Calculated properties

1. CsTlSe (C2/m): r2SCAN meta-GGA (remark: without LO-TO splitting) highest optical phonon frequency at Γ 124 cm^-1
2. LiMgLaPd2 (F222): HSE03 calculated bandgap 0.00 eV